Computed values

Within r2SCAN, recoil-free γ-ray resonance absorption by iridium-193 in NiIrPt₂ in Cmmm, orthorhombic is found to have an isomer shift against Ir metal (Ir) of -0.11 mm/s.
BaRuRhAs₂ in I-4m2, tetragonal was studied in r2SCAN, where its field gradient Vzz (Ba) equals -9.63 ×10²¹ V/m², its field gradient's asymmetry (Ba) equals 0.00, its quadrupole coupling size (Ba) equals 54.9 MHz, its highest NQR line (Ba) equals 27.5 MHz, its field gradient Vzz (Ru) equals 0.59 ×10²¹ V/m² and its field gradient's asymmetry (Ru) equals 0.00.